First-principles data

Within DFT (r2SCAN), BaScSn (space group #129) is found to have a states at the Fermi level of 0.21 per eV per atom.

CsK4Br5 (space group #71) was studied in r2SCAN+rVV10, where its formation energy equals -1.97 eV per atom.